First-principles data

- KAlF4 in Cm: r²SCAN net magnetic moment μ 0.00 μB per atom
- monoclinic Sn₂Cs₂O₃ in P2₁: HSE calculated bandgap energy 2.89 eV
- monoclinic SnHf₃O₈ in P2: HSE atomic volume 12.2 Å³/atom
- orthorhombic GaBaSbO in Pmc2₁: r2SCAN, averaged at 300 K average effective mass of holes 0.27 m0